Computed values

According to DFT (r2SCAN), Co in an interstitial position (Co_i) in Ta2Ge [Pnma, orthorhombic] has a binding energy for single-Co insertion of -2.24 eV, a relaxation volume of one Co interstitial of 13.4 Å^3 and a difference in total cell magnetic moment (with minus without one interstitial Co atom) of 0.34 Bohr magnetons.
At the r2SCAN+rVV10 level, Co in an interstitial position (Co_i) in Sr3Cs2Cl8 [C2/m, monoclinic] (remark: for that concentration alone, with the framework broken) shows a binding energy for single-Co insertion of -3.72 eV.